Relaxed structures from a DFT study of a Ge dangling bond (backed by three O) near the interface of nitrided GeO2 on Ge(001)

They can include metastable forms and reference structures, such as a clean host or a free molecule. Learned potentials proposed many of the starting structures, and made any amorphous part.

A reaction's end (ClGe125H4N8O56, net moment 1 μB), relaxed in r2SCAN:
194
Lattice="11.3532 0 0 0 11.3532 0 0.4159 -0.037 28.0251" pbc="T T T"
O 5.555 0.044 0.151
O 5.691 5.449 0.177
O 0.205 6.139 0.212
Ge 4.534 10.054 0.747
Ge 6.978 6.542 0.781
Ge 1.2 0.929 0.868
Ge 4.501 4.39 0.994
Ge 10.657 10.58 0.958
Ge 9.572 3.579 1.081
Ge 1.514 7.069 1.06
Ge 7.719 1.939 1.207
Ge 5.898 8.454 2.044
Ge 0.179 2.728 2.224
Ge 2.966 11.258 2.24
Ge 8.806 0.066 2.315
Ge 8.629 5.529 2.268
Ge 0.157 8.673 2.263
Ge 5.823 2.847 2.386
Ge 2.976 5.662 2.386
Ge 7.318 9.871 3.542
Ge 10.064 7.1 3.567
Ge 4.381 1.351 3.66
Ge 1.554 4.172 3.675
Ge 4.457 7.152 3.652
Ge 10.156 1.427 3.819
Ge 7.22 4.266 3.826
Ge 1.617 9.904 3.78
Ge 0.133 5.66 5.024
Ge 5.865 11.278 5.01
Ge 2.975 2.775 5.104
Ge 5.818 5.733 5.147
Ge 3.044 8.49 5.14
Ge 8.671 8.483 5.054
Ge 8.683 2.836 5.173
Ge 0.2 11.337 5.18
Ge 7.25 1.357 6.491
Ge 4.391 4.243 6.497
Ge 10.096 4.285 6.534
Ge 1.583 7.034 6.484
Ge 7.256 7.129 6.543
Ge 4.458 9.926 6.522
Ge 10.096 9.894 6.511
Ge 1.584 1.405 6.586
Ge 5.824 2.806 7.884
Ge 2.982 5.638 7.945
Ge 8.677 5.698 7.932
Ge 0.172 8.467 7.9
Ge 3.023 11.327 7.94
Ge 8.675 11.322 7.929
Ge 0.15 2.849 7.959
Ge 5.838 8.518 7.975
Ge 4.418 1.406 9.335
Ge 7.234 4.256 9.291
Ge 10.105 7.095 9.348
Ge 1.599 9.877 9.331
Ge 10.071 1.417 9.371
Ge 1.572 4.239 9.385
Ge 4.4 7.074 9.377
Ge 7.267 9.933 9.372
Ge 5.832 0.006 10.749
Ge 8.62 2.884 10.75
Ge 0.169 11.295 10.724
Ge 3.001 2.798 10.765
Ge 5.84 5.639 10.763
Ge 0.16 5.688 10.768
Ge 2.989 8.49 10.822
Ge 8.683 8.501 10.762
Ge 1.596 1.331 12.148
Ge 7.17 1.483 12.157
Ge 4.418 4.212 12.182
Ge 10.041 4.327 12.162
Ge 1.551 7.062 12.248
Ge 7.269 7.078 12.175
Ge 4.463 9.932 12.199
Ge 10.108 9.898 12.175
Ge 8.642 0.055 13.431
Ge 11.447 2.787 13.404
Ge 3.012 5.598 13.595
Ge 5.882 8.488 13.609
Ge 3.056 11.332 13.636
Ge 5.751 2.813 13.704
Ge 8.675 5.761 13.685
Ge 11.453 8.461 13.683
Ge 10.013 1.456 14.846
Ge 1.488 4.104 14.84
Ge 7.318 10.034 14.914
Ge 7.262 4.251 15.006
Ge 4.438 7.051 14.992
Ge 1.617 9.89 14.986
Ge 4.349 1.378 15.237
Ge 9.961 7.22 15.294
Ge 11.525 0.09 16.136
Ge 0.308 5.702 16.227
Ge 8.705 2.86 16.343
Ge 2.735 8.139 16.343
Ge 5.997 5.805 16.405
Ge 2.488 2.56 16.484
Ge 9.008 9.279 16.526
Ge 5.932 11.283 16.495
O 1.671 6.759 16.555
O 7.182 7.058 16.915
N 1.168 1.354 17.157
H 9.648 3.689 17.205
N 10.422 10.325 17.181
O 4.907 10.194 17.466
Ge 7.202 1.595 17.768
O 11.5 4.781 17.769
O 5.677 2.5 18.025
N 2.934 3.652 17.963
O 5.361 5.288 17.976
O 3.139 8.237 18.056
N 8.03 9.408 18.133
Ge 7.272 7.795 18.522
Ge 4.664 3.801 18.581
Ge 4.494 9.055 18.736
Ge 1.479 0.695 18.816
Ge 1.535 4.482 18.821
Ge 11.07 9.647 18.782
O 1.341 10.292 18.809
O 11.188 7.905 18.87
O 3.146 1.004 19.215
O 5.694 7.896 19.224
N 8.143 1.135 19.325
O 8.331 6.854 19.503
Ge 8.389 10.632 19.517
O 1.873 6.022 19.569
O 8.481 4.025 19.76
O 0.31 1.024 20.068
O 10.006 10.206 20.066
O 1.006 3.605 20.228
Ge 0.468 6.889 20.157
O 4.766 3.829 20.331
O 4.057 9.76 20.263
Ge 3.829 0.084 20.545
Ge 8.844 5.57 20.532
Ge 8.386 2.467 20.618
O 7.232 10.123 20.711
O 5.326 0.922 20.778
O 10.56 5.826 20.775
Ge 11.564 2.382 21.151
Ge 5.327 2.558 21.405
O 1.126 7.856 21.447
O 9.866 2.469 21.579
O 7.04 2.693 21.768
O 2.705 0.209 21.87
O 8.005 5.584 22.079
O 8.467 8.335 22.42
Ge 7.529 9.871 22.431
O 1.12 2.329 22.66
O 4.128 2.607 22.71
Ge 2.689 1.598 22.941
Ge 7.565 6.978 23.036
O 5.836 7.344 22.984
O 8.555 11.24 23.011
Ge 1.544 7.415 23.074
H 3.951 9.694 23.241
O 1.653 5.647 23.276
O 3.155 8.059 23.442
Cl 4.923 10.476 23.648
O 11.629 8.274 23.932
Ge 4.576 7.276 24.189
O 4.244 5.581 24.483
O 2.821 0.985 24.559
Ge 2.567 5.134 24.72
O 7.845 6.848 24.737
Ge 8.708 0.003 24.757
O 9.523 1.493 25.193
H 7.262 4.064 25.168
Ge 11.113 9.317 25.231
O 9.428 9.811 25.243
O 2.605 3.487 25.28
O 0.452 10.931 25.255
O 7.064 0 25.428
N 8.21 4.167 25.508
O 10.445 5.853 25.667
O 4.915 8.029 25.735
Ge 2.043 0.024 25.789
O 1.901 6.302 25.834
Ge 8.699 5.856 25.873
O 2.717 9.779 26
O 5.029 1.86 26.106
Ge 8.946 2.733 26.317
Ge 3.448 2.538 26.551
Ge 11.707 6.609 26.581
O 11.418 8.346 26.664
Ge 6.389 0.941 26.753
Ge 3.9 8.853 26.922
N 2.28 1.216 27.15
O 10.237 3.411 27.312
N 7.749 1.917 27.42
O 8.411 6.733 27.37
H 10.475 10.281 27.613
O 3.752 3.685 27.841
O 3.074 7.635 27.882

A reaction's end (ClGe125H4N8O56, net moment 1 μB), relaxed in r2SCAN:
194
Lattice="11.3532 0 0 0 11.3532 0 0.4159 -0.037 28.0251" pbc="T T T"
O 5.685 5.499 0.182
O 0.325 6.208 0.172
O 5.365 0.176 0.271
Ge 6.944 6.627 0.786
Ge 1.198 0.971 0.873
Ge 4.5 4.422 0.989
Ge 1.649 7.159 0.971
Ge 4.382 10.191 0.986
Ge 10.675 10.62 0.967
Ge 9.552 3.627 1.085
Ge 7.718 1.97 1.251
Ge 5.874 8.541 2.085
Ge 0.179 2.795 2.207
Ge 0.236 8.72 2.225
Ge 8.827 0.1 2.339
Ge 8.622 5.607 2.252
Ge 2.893 0.088 2.427
Ge 5.824 2.9 2.408
Ge 3.007 5.725 2.379
Ge 10.106 7.159 3.536
Ge 7.333 9.92 3.57
Ge 1.562 4.241 3.663
Ge 4.473 7.203 3.677
Ge 4.395 1.475 3.762
Ge 10.177 1.48 3.823
Ge 7.23 4.334 3.827
Ge 1.592 9.955 3.839
Ge 0.143 5.715 5.02
Ge 5.88 11.335 5.036
Ge 8.714 8.537 5.053
Ge 0.184 0.035 5.221
Ge 2.979 2.893 5.157
Ge 8.695 2.892 5.167
Ge 5.834 5.788 5.168
Ge 3.052 8.538 5.159
Ge 7.269 1.415 6.504
Ge 4.407 4.325 6.544
Ge 10.112 4.333 6.533
Ge 1.591 7.081 6.496
Ge 7.291 7.18 6.543
Ge 10.096 9.944 6.549
Ge 4.472 9.972 6.535
Ge 1.598 1.462 6.597
Ge 3.038 0.023 7.948
Ge 5.839 2.855 7.898
Ge 8.697 5.742 7.938
Ge 0.187 8.513 7.915
Ge 8.677 0.021 7.953
Ge 0.16 2.896 7.967
Ge 2.991 5.706 7.976
Ge 5.861 8.562 7.976
Ge 4.436 1.447 9.345
Ge 7.256 4.298 9.299
Ge 1.621 9.917 9.337
Ge 10.087 1.46 9.382
Ge 1.586 4.28 9.394
Ge 4.423 7.128 9.392
Ge 10.125 7.133 9.359
Ge 7.275 9.974 9.384
Ge 0.185 11.329 10.724
Ge 5.842 0.038 10.762
Ge 3.015 2.836 10.769
Ge 8.638 2.923 10.759
Ge 0.179 5.724 10.78
Ge 5.858 5.677 10.766
Ge 3.009 8.533 10.835
Ge 8.695 8.537 10.764
Ge 1.614 1.359 12.145
Ge 7.192 1.51 12.159
Ge 4.437 4.245 12.18
Ge 10.062 4.36 12.17
Ge 7.29 7.107 12.178
Ge 10.127 9.926 12.171
Ge 4.478 9.965 12.215
Ge 1.58 7.09 12.259
Ge 8.67 0.085 13.431
Ge 11.467 2.811 13.4
Ge 3.064 0.006 13.641
Ge 3.046 5.622 13.612
Ge 5.902 8.512 13.61
Ge 5.765 2.836 13.693
Ge 8.692 5.787 13.69
Ge 11.461 8.48 13.677
Ge 10.04 1.483 14.849
Ge 1.522 4.103 14.837
Ge 7.347 10.053 14.9
Ge 7.279 4.26 14.993
Ge 4.481 7.075 15.014
Ge 1.616 9.911 14.976
Ge 4.371 1.402 15.226
Ge 9.987 7.229 15.303
Ge 11.538 0.111 16.145
Ge 0.332 5.686 16.224
Ge 8.72 2.878 16.341
Ge 2.73 8.151 16.308
Ge 6.043 5.802 16.416
Ge 2.517 2.56 16.492
O 1.702 6.744 16.518
Ge 9.023 9.288 16.52
Ge 5.953 11.3 16.461
O 7.31 6.967 16.956
N 1.199 1.353 17.173
H 9.652 3.715 17.21
N 10.411 10.366 17.19
O 4.895 10.202 17.387
Ge 7.227 1.591 17.759
O 11.553 4.753 17.766
O 5.69 2.466 18.034
N 2.981 3.657 17.958
O 5.417 5.264 17.982
O 3.086 8.287 18.025
N 8.034 9.402 18.128
Ge 7.282 7.787 18.523
Ge 4.705 3.787 18.587
Ge 4.48 9.071 18.66
Ge 1.487 0.691 18.837
Ge 1.585 4.47 18.829
O 11.144 7.899 18.759
Ge 11.064 9.651 18.771
O 1.333 10.287 18.833
O 5.655 7.873 19.092
O 3.145 1 19.26
N 8.167 1.125 19.321
O 1.882 6.039 19.548
Ge 8.4 10.628 19.5
O 8.362 4.018 19.734
O 8.211 6.938 19.705
Ge 0.406 6.85 20.028
O 11.648 1.029 20.069
O 9.997 10.171 20.075
O 4.093 9.742 20.207
O 1.162 3.554 20.253
O 4.81 3.819 20.337
Ge 8.828 5.535 20.5
O 10.564 5.652 20.489
Ge 3.859 0.047 20.555
Ge 8.394 2.466 20.609
O 7.202 10.138 20.676
O 5.354 0.903 20.757
Ge 11.608 2.388 21.157
Ge 5.349 2.532 21.403
O 0.802 7.813 21.41
O 9.898 2.541 21.538
O 7.064 2.66 21.782
O 2.772 0.117 21.908
O 8.258 5.589 22.159
Ge 7.367 9.947 22.388
O 8.183 8.425 22.573
O 1.156 2.256 22.674
O 4.149 2.553 22.697
O 5.763 6.904 22.687
Ge 2.735 1.522 22.949
Ge 7.484 6.893 23.02
Ge 1.338 7.321 22.989
O 3.013 7.835 23.115
O 8.317 11.229 23.112
Cl 5.407 10.035 23.218
O 1.265 5.556 23.284
Ge 4.385 6.946 23.748
O 11.566 8.294 23.921
O 3.963 5.267 24.02
O 2.976 0.896 24.551
Ge 2.343 5.009 24.611
O 7.745 6.818 24.726
Ge 8.591 -0.025 24.854
O 9.394 1.495 25.187
H 7.227 4.098 25.217
Ge 11.139 9.356 25.228
O 2.437 3.417 25.34
O 4.756 7.529 25.34
O 9.456 9.848 25.264
O 0.556 10.926 25.293
N 8.17 4.197 25.573
O 7.009 11.237 25.637
O 10.405 5.904 25.711
O 1.903 6.273 25.756
Ge 2.182 11.307 25.789
Ge 8.65 5.9 25.891
O 2.906 9.722 25.874
O 5.052 1.947 26.114
Ge 8.894 2.743 26.349
Ge 11.733 6.64 26.549
Ge 4.066 8.588 26.531
Ge 3.438 2.55 26.564
O 11.497 8.383 26.648
Ge 6.323 0.964 26.853
H 5.356 9.261 26.983
N 2.376 1.144 27.171
O 10.221 3.391 27.319
O 8.351 6.83 27.355
N 7.718 1.925 27.472
H 10.499 10.324 27.618
O 3.736 3.724 27.837
O 3.3 7.71 27.847

A reaction's end (ClGe125H4N8O56, net moment 1 μB), relaxed in r2SCAN:
194
Lattice="11.3532 0 0 0 11.3532 0 0.4159 -0.037 28.0251" pbc="T T T"
O 5.127 0.356 0.115
O 5.648 5.472 0.179
O 0.173 6.151 0.222
H 7.523 9.509 0.434
Ge 4.547 10.111 0.693
Ge 6.985 6.505 0.755
Ge 1.242 0.908 0.85
Ge 4.473 4.394 0.999
Ge 1.511 7.065 1.048
Ge 10.663 10.597 0.965
Ge 9.57 3.58 1.086
Ge 7.712 1.944 1.228
Ge 6.509 8.87 1.424
Ge 0.209 2.729 2.198
Ge 8.599 5.508 2.302
Ge 0.147 8.668 2.253
Ge 2.97 11.194 2.266
Ge 8.847 0.103 2.363
Ge 5.804 2.842 2.391
Ge 2.965 5.67 2.404
Ge 7.355 9.882 3.534
Ge 10.058 7.087 3.563
Ge 4.373 1.327 3.657
Ge 1.553 4.163 3.679
Ge 4.41 7.098 3.748
Ge 10.195 1.47 3.829
Ge 1.59 9.879 3.8
Ge 7.199 4.24 3.855
Ge 0.125 5.644 5.026
Ge 5.858 11.249 4.998
Ge 2.972 2.756 5.104
Ge 8.667 8.465 5.052
Ge 8.684 2.827 5.19
Ge 5.81 5.702 5.192
Ge 3.01 8.477 5.179
Ge 0.192 11.336 5.191
Ge 7.249 1.326 6.488
Ge 4.376 4.206 6.525
Ge 10.09 4.278 6.55
Ge 1.556 7.008 6.513
Ge 4.451 9.913 6.53
Ge 10.083 9.883 6.514
Ge 1.584 1.392 6.599
Ge 7.256 7.118 6.556
Ge 5.828 2.774 7.895
Ge 8.676 5.693 7.948
Ge 0.154 8.46 7.916
Ge 8.67 11.306 7.939
Ge 0.148 2.838 7.968
Ge 2.975 5.62 7.96
Ge 5.834 8.507 7.983
Ge 3.026 11.318 7.952
Ge 7.232 4.241 9.296
Ge 1.598 9.864 9.336
Ge 4.418 1.389 9.353
Ge 10.068 1.404 9.377
Ge 1.566 4.223 9.402
Ge 4.398 7.06 9.385
Ge 10.099 7.085 9.37
Ge 7.263 9.92 9.382
Ge 0.17 11.283 10.728
Ge 5.833 -0.009 10.765
Ge 3.001 2.786 10.777
Ge 8.622 2.874 10.756
Ge 5.839 5.625 10.77
Ge 0.161 5.679 10.783
Ge 2.988 8.478 10.83
Ge 8.676 8.492 10.777
Ge 1.596 1.318 12.155
Ge 7.174 1.473 12.164
Ge 4.417 4.202 12.191
Ge 10.041 4.316 12.172
Ge 7.266 7.066 12.185
Ge 4.46 9.92 12.21
Ge 10.112 9.886 12.179
Ge 1.556 7.05 12.263
Ge 8.654 0.05 13.431
Ge 11.451 2.778 13.41
Ge 3.02 5.587 13.613
Ge 5.885 8.482 13.618
Ge 3.054 11.321 13.646
Ge 5.752 2.804 13.709
Ge 8.675 5.753 13.694
Ge 11.452 8.45 13.691
Ge 10.022 1.447 14.853
Ge 1.49 4.089 14.851
Ge 7.329 10.035 14.909
Ge 7.262 4.241 15.009
Ge 4.45 7.045 15.006
Ge 1.613 9.879 14.993
Ge 4.349 1.373 15.24
Ge 9.963 7.208 15.307
Ge 11.531 0.084 16.15
Ge 0.305 5.679 16.243
Ge 8.706 2.849 16.341
Ge 2.728 8.122 16.339
Ge 6.014 5.799 16.416
Ge 2.492 2.548 16.498
O 1.671 6.737 16.547
Ge 9.013 9.277 16.527
Ge 5.935 11.276 16.484
O 7.239 7.01 16.943
N 1.176 1.341 17.173
H 9.641 3.676 17.215
N 10.419 10.327 17.198
O 4.907 10.135 17.392
Ge 7.201 1.591 17.769
O 11.506 4.76 17.789
O 5.685 2.508 18.014
N 2.94 3.64 17.975
O 5.358 5.287 17.979
O 3.122 8.224 18.053
N 8.025 9.414 18.131
Ge 7.285 7.793 18.529
Ge 4.669 3.8 18.587
Ge 4.495 9.038 18.698
Ge 1.496 0.676 18.83
Ge 1.543 4.465 18.841
Ge 11.075 9.636 18.791
O 1.345 10.274 18.818
O 11.188 7.893 18.867
O 3.163 0.985 19.215
O 5.691 7.878 19.19
N 8.167 1.151 19.322
Ge 8.407 10.648 19.495
O 1.884 6.013 19.571
O 8.33 6.924 19.59
O 8.473 4.058 19.79
O 0.33 1.006 20.085
O 10.001 10.19 20.076
Ge 0.481 6.882 20.155
O 4.092 9.755 20.22
O 1.044 3.588 20.26
O 4.788 3.837 20.335
Ge 3.873 0.068 20.54
Ge 8.407 2.485 20.622
Ge 8.855 5.599 20.562
O 5.358 0.944 20.728
O 7.206 10.169 20.671
O 10.578 5.806 20.759
Ge 11.596 2.36 21.175
Ge 5.346 2.56 21.403
O 1.1 7.853 21.453
O 9.889 2.462 21.58
O 7.06 2.697 21.773
O 2.777 0.171 21.879
O 8.072 5.665 22.133
Ge 7.368 10.015 22.387
O 8.175 8.489 22.595
O 1.153 2.266 22.684
O 4.154 2.588 22.709
Ge 2.738 1.551 22.953
O 5.718 7.153 22.969
Ge 7.449 6.985 23.089
Ge 1.488 7.403 23.091
O 8.356 11.273 23.103
Cl 5.41 10.213 23.196
O 1.567 5.627 23.288
O 3.066 8.043 23.5
O 11.547 8.263 23.918
Ge 4.478 7.255 24.193
O 2.948 0.857 24.532
O 4.163 5.56 24.536
Ge 2.489 5.107 24.723
O 7.803 6.835 24.773
Ge 8.615 11.315 24.848
H 7.297 4.004 25.041
O 9.476 1.433 25.238
Ge 11.1 9.32 25.229
O 0.459 10.927 25.238
O 2.532 3.444 25.262
O 9.407 9.797 25.251
N 8.228 4.112 25.423
O 10.448 5.836 25.613
O 7.014 11.278 25.603
O 4.908 8.054 25.698
Ge 2.064 -0.003 25.772
Ge 8.705 5.793 25.826
O 1.859 6.271 25.861
O 5.06 2.05 25.995
O 2.677 9.742 26.043
Ge 8.921 2.717 26.325
Ge 3.445 2.562 26.533
Ge 11.663 6.601 26.584
O 11.386 8.341 26.662
Ge 6.305 1.052 26.755
Ge 3.901 8.834 26.921
N 2.307 1.204 27.124
O 10.201 3.428 27.311
N 7.706 1.955 27.447
O 8.492 6.558 27.386
H 10.466 10.298 27.626
O 3.714 3.684 27.857
O 3.112 7.592 27.89

A reaction's end (ClGe125H4N8O56, net moment 1 μB), relaxed in r2SCAN:
194
Lattice="11.3532 0 0 0 11.3532 0 0.4159 -0.037 28.0251" pbc="T T T"
O 5.568 0.002 0.148
O 5.678 5.452 0.177
O 0.178 6.162 0.206
Ge 6.957 6.555 0.779
Ge 4.503 10.035 0.76
Ge 1.193 0.941 0.857
Ge 10.658 10.588 0.95
Ge 4.482 4.399 0.993
Ge 1.513 7.069 1.038
Ge 9.579 3.596 1.079
Ge 7.743 1.942 1.229
Ge 5.884 8.454 2.056
Ge 0.179 2.732 2.227
Ge 0.165 8.68 2.248
Ge 2.956 11.273 2.239
Ge 8.813 0.06 2.325
Ge 8.622 5.544 2.256
Ge 5.819 2.852 2.374
Ge 2.96 5.666 2.389
Ge 7.313 9.871 3.545
Ge 10.069 7.106 3.556
Ge 4.384 1.355 3.657
Ge 1.55 4.173 3.681
Ge 4.447 7.149 3.658
Ge 10.159 1.428 3.824
Ge 7.22 4.27 3.817
Ge 1.614 9.909 3.776
Ge 0.127 5.662 5.024
Ge 8.673 8.481 5.05
Ge 5.862 11.279 5.011
Ge 2.976 2.775 5.105
Ge 5.815 5.73 5.145
Ge 3.037 8.493 5.141
Ge 8.679 2.837 5.17
Ge 0.201 11.337 5.183
Ge 7.248 1.358 6.492
Ge 4.39 4.241 6.499
Ge 10.093 4.285 6.533
Ge 1.578 7.034 6.485
Ge 7.256 7.126 6.539
Ge 4.455 9.924 6.522
Ge 10.094 9.892 6.511
Ge 1.586 1.403 6.588
Ge 5.822 2.803 7.887
Ge 2.98 5.637 7.945
Ge 8.673 5.695 7.933
Ge 0.168 8.465 7.903
Ge 3.022 11.324 7.944
Ge 8.672 11.32 7.929
Ge 0.148 2.846 7.958
Ge 5.837 8.514 7.973
Ge 4.417 1.402 9.339
Ge 7.233 4.252 9.294
Ge 1.598 9.872 9.333
Ge 10.07 1.412 9.371
Ge 1.571 4.234 9.385
Ge 4.4 7.07 9.377
Ge 10.102 7.09 9.35
Ge 7.266 9.928 9.371
Ge 0.168 11.289 10.725
Ge 5.831 -0.001 10.751
Ge 2.998 2.792 10.767
Ge 8.62 2.878 10.751
Ge 5.837 5.633 10.766
Ge 11.511 5.682 10.768
Ge 2.988 8.483 10.824
Ge 8.68 8.495 10.764
Ge 1.595 1.324 12.151
Ge 7.171 1.474 12.158
Ge 4.415 4.204 12.185
Ge 10.041 4.318 12.164
Ge 1.549 7.053 12.25
Ge 7.268 7.071 12.178
Ge 4.461 9.926 12.201
Ge 10.108 9.889 12.176
Ge 8.644 0.047 13.431
Ge 11.447 2.779 13.408
Ge 3.008 5.587 13.6
Ge 5.88 8.482 13.611
Ge 3.054 11.322 13.641
Ge 5.747 2.801 13.706
Ge 8.673 5.75 13.687
Ge 11.45 8.449 13.685
Ge 10.016 1.445 14.85
Ge 1.487 4.089 14.849
Ge 7.319 10.028 14.912
Ge 7.26 4.235 15.005
Ge 4.435 7.043 14.99
Ge 1.613 9.878 14.989
Ge 4.347 1.367 15.245
Ge 9.959 7.206 15.298
Ge 11.524 0.078 16.143
Ge 0.305 5.685 16.237
Ge 8.701 2.843 16.345
Ge 2.731 8.126 16.345
Ge 5.993 5.792 16.396
Ge 2.485 2.543 16.499
O 1.671 6.742 16.548
Ge 9.004 9.266 16.524
Ge 5.932 11.269 16.498
O 7.185 7.04 16.901
N 1.17 1.333 17.169
H 9.643 3.675 17.205
N 10.413 10.316 17.181
O 4.912 10.146 17.434
Ge 7.201 1.58 17.778
O 11.5 4.761 17.777
O 5.679 2.502 17.997
N 2.931 3.631 17.98
O 5.345 5.281 17.963
O 3.13 8.225 18.058
N 8.028 9.387 18.131
Ge 7.269 7.773 18.511
Ge 4.666 3.792 18.58
Ge 4.496 9.034 18.729
Ge 1.488 0.663 18.826
Ge 1.532 4.464 18.837
Ge 11.053 9.631 18.784
O 1.327 10.263 18.81
O 11.164 7.886 18.855
O 3.157 0.957 19.213
O 5.689 7.863 19.205
N 8.149 1.121 19.329
O 8.324 6.822 19.485
Ge 8.373 10.612 19.522
O 1.859 6.014 19.572
O 8.489 4.001 19.773
O 0.324 1.005 20.079
Ge 0.448 6.879 20.148
O 9.991 10.19 20.07
O 1.008 3.597 20.252
O 4.799 3.828 20.328
O 4.077 9.736 20.258
Ge 8.834 5.554 20.535
Ge 3.853 0.055 20.557
Ge 8.401 2.444 20.63
O 5.338 0.93 20.73
O 7.178 10.119 20.684
O 10.548 5.814 20.78
Ge 11.582 2.358 21.168
Ge 5.345 2.546 21.399
O 1.091 7.868 21.427
O 9.881 2.44 21.595
O 7.055 2.672 21.782
O 2.725 0.196 21.872
O 7.983 5.584 22.077
O 8.425 8.355 22.398
Ge 7.407 9.864 22.416
O 1.141 2.293 22.678
O 4.147 2.606 22.702
Ge 2.726 1.577 22.942
O 5.804 7.363 22.943
Ge 7.53 6.994 23.008
O 8.485 11.265 22.954
Ge 1.523 7.435 23.053
O 1.632 5.663 23.263
O 3.086 8.11 23.465
Cl 5.164 10.584 23.535
O 11.573 8.256 23.915
Ge 4.535 7.378 24.142
O 4.231 5.672 24.492
Ge 8.795 0.042 24.65
O 2.884 0.98 24.572
Ge 2.569 5.18 24.698
O 7.81 6.862 24.714
H 6.326 11.129 24.715
O 9.498 1.551 25.142
O 2.623 3.519 25.248
H 7.225 4.073 25.171
Ge 11.119 9.325 25.205
O 9.43 9.865 25.227
O 0.458 10.943 25.194
O 7.059 0.081 25.411
N 8.148 4.19 25.57
O 10.398 5.848 25.681
O 4.919 8.121 25.695
Ge 2.043 0.031 25.77
O 1.862 6.301 25.837
Ge 8.651 5.89 25.869
O 5.028 1.9 26.133
O 2.646 9.779 26.08
Ge 8.936 2.761 26.317
Ge 3.409 2.57 26.537
Ge 11.671 6.617 26.569
O 11.374 8.356 26.647
Ge 6.349 1.009 26.841
Ge 3.886 8.852 26.917
N 2.255 1.237 27.13
O 10.241 3.402 27.307
N 7.803 1.854 27.421
O 8.361 6.783 27.357
H 10.48 10.306 27.599
O 3.727 3.693 27.845
O 3.108 7.592 27.87
